Computed values

[r²SCAN] Na2Cu2MnTe4 in No. 12: saturation magnetisation μ_0M_s = 0.19 T, degree of spin polarisation at the Fermi energy = 41 %
[r²SCAN] LiHgCdF6 in P312: saturation magnetisation μ_0M_s = 0.097 T, degree of spin polarisation at the Fermi energy = -100 %